Simulation summary

Compound & Symmetry & System & Functional & Average volume per atom [A^3/atom] \\
\hline
InGa3Al2N6 & Cm & uniaxially strained by +1% along [010] & PBEsol & 12 \\
Co5Pt2Cu & P3m1 & +1% biaxial strain in the (0001) plane & PET-OMat-S (machine-learned potential) & 13 \\
Zr2I3Br3 & Pm & - & PBE+D3(BJ) & 34 \\
PbMgSeTe & P3m1 & 4.5 GPa & CHGNet 0.3.0 (machine-learned potential) & 30 \\